Ga3AlB2N6 (Amm2) by rev-vdW-DF2 → electron effective mass 0.34 m_e
NaLaTi2O6 (Fm-3m) by r²SCAN → electron effective mass 0.60 m_e
ScBi2FeO6 (R3) by PBE (remark: doubtful) → electron effective mass 3.59 m_e
LiAg3O2 (R-3m) by r²SCAN+D3(BJ)-ATM → electron effective mass 2.48 m_e
rutile ZnF2, uniaxial strain ε = -0.8% along [100] by PBEsol → electron effective mass 0.42 m_e
Mg3Zn3SSe5 (Cm), (001) plane strained biaxially by +0.75% by LDA → electron effective mass 0.13 m_e
Mg3CdO4 (Pm-3m) by r²SCAN → electron effective mass 0.28 m_e
ScAlN2 (P3m1) by PBEsol (remark: doubtful) → electron effective mass 0.80 m_e
Pb4SSe2Te (C2/m), uniaxial strain ε = +2% along [010] by PBE (remark: doubtful: the gap is so narrow that the bands may be inverted) → electron effective mass 0.12 m_e
Be2ZnCdO4 (Pm), uniaxial strain ε = -0.5% along [100] by PBEsol → electron effective mass 0.31 m_e
spinel Ni2GeO4 by PBEsol → electron effective mass 0.73 m_e
ScBa2TaO6 (P4/mmm) by PBEsol → electron effective mass 0.54 m_e
MgCdSe2 (R3m), 4.5 GPa by PBEsol+U → electron effective mass 0.13 m_e
AlBiFe2O6 (R3) by r²SCAN → electron effective mass 1.78 m_e
cubic CaTiO3 (Pm-3m) by WC → electron effective mass 0.54 m_e
SnGe2SiO8 (C2/m), uniaxial strain ε = -1% along [001] by PBE+D3(BJ) → electron effective mass 0.25 m_e
β-quartz SiO2 by LDA → electron effective mass 0.72 m_e [measured: SiO2 (amorphous): electron mass = 0.5 m_e (film, tunnelling effective mass, thermally grown thin oxide, Fowler-Nordheim tunnelling)]
MgCdZnSe3 (P3m1) by LDA → electron effective mass 0.09 m_e
Sn3S4Se2, nanosheet, isotropic in-plane strain of +1% by PBEsol (remark: doubtful) → electron effective mass 0.34 m_e
LaBiAl2O6 (I-42m), -1% uniaxial strain along [001] by LAK → electron effective mass 0.32 m_e
Mg3Cd2O5 (I4/mmm), (100) plane strained biaxially by +2.4%, remaining dimensions unchanged by vdW-DF-cx → electron effective mass 0.20 m_e
Cd2ZnSeTe2 (Imm2), shear strain of +2.25% between the [010] and [001] directions by LDA → electron effective mass 0.06 m_e
SbI3 (P63) by rev-vdW-DF2 → electron effective mass 0.42 m_e
Hf3ZrSe8 (C2/m), (100) plane strained biaxially by +2% by r²SCAN+rVV10 (remark: doubtful) → electron effective mass 0.57 m_e
Mg2ScTaO6 (Pmm2) by PBE → electron effective mass 0.48 m_e
SnGeSi2O8 (Immm), +1% uniaxial strain along [100] by PBEsol → electron effective mass 0.30 m_e
SnHfSi2O8 (Imm2) by PBEsol → electron effective mass 0.33 m_e
orthorhombic SiSe2 by r²SCAN+D3(BJ) → electron effective mass 0.68 m_e
Pb2ZrGeN4 (Cm) by PBEsol → electron effective mass 0.50 m_e
Ba3ZrTi2O9 (P4mm), 15 GPa by PBEsol → electron effective mass 0.59 m_e
SrSnTi2O6 (Fm-3m) by PBE (remark: doubtful) → electron effective mass 0.63 m_e
Sr3HfZrO7 (I4mm) by WC → electron effective mass 0.51 m_e